DFT results

Formula & Space group & Case & Theory & Remark & Specific surface energy [J/m²] & expt. \\
\hline
layered hexagonal AlN(0001) slab & No. 194 & 6.3 Å film & GGA-PBE & - & 0.78 & - \\
ThMn₂Ge₂(100) slab & No. 139 & 8.0 Å film & GGA-PBEsol & - & 1.92 & - \\
SrAs₂O₆(11-20) slab & No. 162 & 7.4 Å film & MACE-MPA-0 (machine-learned potential) & - & 0.87 & - \\
B31 NiSi(100) slab & - & 5.2 Å film & PET-OMat-S (machine-learned potential) & - & 1.96 & - \\
LaIn₃(111) slab & No. 221 & 5.4 Å film & DFT-LDA & doubtful: it includes the strain energy of another functional's geometry & 0.88 & - \\
MnFeNi(110) slab & No. 107 & 3.4 Å film & GGA-PBEsol & - & 2.77 & - \\
BaZn₂Sn₂(100) slab & No. 129 & 4.7 Å film & PET-OMat-S (machine-learned potential) & - & 0.50 & - \\
CsCl-type SiRu(110) slab & No. 221 & 6.2 Å film & RPBE & doubtful: it includes the strain energy of another functional's geometry & 1.40 & - \\
MgZn₂Te₃(11-20) slab & No. 156 & 8.9 Å film & vdW-DF-cx & doubtful: it includes the strain energy of another functional's geometry & 0.44 & - \\
Li₃Al₂(0001) slab & No. 166 & 18.8 Å film & r2SCAN meta-GGA & doubtful: it includes the strain energy of another functional's geometry & 2.07 & - \\
InGaNSb(11-20) slab & No. 160 & 7.7 Å film & vdW-DF-C09 & doubtful: it includes the strain energy of another functional's geometry & 0.49 & - \\
In₂GaAs₃(11-20) slab & No. 156 & 4.3 Å film & GGA-PBE & - & 0.35 & - \\
CdZnSb₃I(010) slab & No. 9 & 15.0 Å film & PET-MAD-S 1.6+D3(BJ) (machine-learned potential) & - & 0.72 & - \\
face-centered tetragonal In(001) slab & - & 4.6 Å film & PW91 & doubtful: it includes the strain energy of another functional's geometry & 0.45 & In (I4/mmm): mean surface energy = 0.6 J/m² \\
InBAs2 & P3m1 & (11-20) surface, 3.8 Å film & GGA-PBE & doubtful: it includes the strain energy of another functional's geometry & 0.05 & - \\
InAlO₃(11-20) slab & No. 161 & 10.3 Å film & GGA-PBEsol & - & 1.40 & - \\